Calculated properties

r2SCAN+rVV10 run on monoclinic C2H4O2N2 (space group P2_1/c) finished: formation enthalpy = -0.23 eV atom⁻¹
r2SCAN run on HfTi2N3 (space group Immm), (010) surface (remark: on (010), next to N and Ti) finished: E_a(H2(g) dissociative adsorption, r2SCAN) = 0.62 eV, energy barrier for H2 dissociation from the molecularly adsorbed state (r²SCAN) = 0.73 eV, TS energy for H2 bond scission calculated with the r2SCAN meta-GGA = 0.62 eV, dissociative chemisorption energy of H2 with fragments on neighbouring sites at the r²SCAN level = 0.47 eV
DD-r2SCANH with spin-orbit coupling run on rhombohedral Ba3W2O9 (space group R-3c) finished: calculated bandgap energy = 6.07 eV
r2SCAN run on orthorhombic RbCuHfS3 (space group Cmcm) finished: cell volume per atom = 22.4 Å³/atom
r2SCAN+rVV10 run on rhombohedral HgGa4Sb4Te (space group R3m) finished: incompressibility = 53 GPa
RPA on RPBE's orbitals, for r2SCAN+rVV10's lowest face run on trigonal Hf2Zr2O (space group P-3m1) finished: γ_RPA = 1.01 J/m2
HSE06 run on monoclinic Li16Fe8CrB7O32 (space group C2) finished: cell volume per atom = 9.6 Å³/atom
r2SCAN, against HSE06's band edges run on trigonal GeSi7O16 (space group P3_121), Li_i finished: position of the defect's donor level below E_CBM = 2.65 eV, distance of the deepest charge transition level from the closer band edge = 2.65 eV
r2SCAN run on tetragonal ScMg3Zn4 (space group P4/mmm) finished: density = 4.50 g/cm^3, energy relative to the most stable decomposition products = 39 meV/atom, cohesive energy = 2.07 eV atom⁻¹, DOS(E_F) = 0.35 per eV per atom
r2SCAN run on monoclinic Y2MnSi2 (space group C2/m) finished: minimum anti-site pair energy = 2.54 eV
HSE06 run on cubic NaSrSnNbO6 (space group F-43m) finished: calculated smallest valence-to-conduction band separation at the same k-point = 5.06 eV, calculated E_gap with SO coupling = 5.02 eV
HSE06 run on monoclinic tristrontium tungstate (space group P2_1/c) finished: calculated smallest valence-to-conduction band separation at the same k-point = 4.77 eV, calculated E_gap with SO coupling = 4.52 eV
the study of a defect (r2SCAN, against HSE06's band edges, with one trapped carrier's self-interaction removed) run on B-niobium(V) oxide (space group C2/c), Ru_i finished: E_form (mid-gap Fermi level, growth conditions favoring the defect) = -0.83 eV, Ru_i formation energy (E_F at midgap, elemental Ru reference) = -0.83 eV
r2SCAN+U run on orthorhombic barium manganese fluoride (space group Cmc2_1), (010) slab finished: surface formation energy = 0.38 J/m2
r2SCANh run on tetragonal Bi7Ga16AsS32 (space group I4) finished: formation enthalpy = -0.71 eV atom⁻¹
HSE06 run on CdSb2S4 (space group C2/m) finished: calculated bandgap energy = 1.90 eV